| compound | case | functional | remark | quadrupole coupling C_Q of ¹⁷O [MHz] |
|---|---|---|---|---|
| InGaZnO4 with an amorphous structure | O atom (bonded to 2 Ga and 1 Zn; 2.67 Å from the defect) at interstitial H (charge -1; as H on metal; nearest metals Ga at 1.8 Å, In at 2.0 Å, Ga at 2.9 Å, In at 2.9 Å and In at 3.0 Å) | LAK on r2SCAN geometries | such values missed their lab check; a learned potential made the glass; usually not the lowest form at this charge | 3.70 |